Computed values

Crystal	Symmetry	Case	Functional	Computed smallest direct gap [eV]
C$_{8}$H$_{12}$S$_{4}$	P-1	at 0.5 GPa	DD-RSH-CAM	4.272
ScIn$_{2}$Al$_{2}$Sb$_{5}$	R3m	-	DFT-HSE06	1.021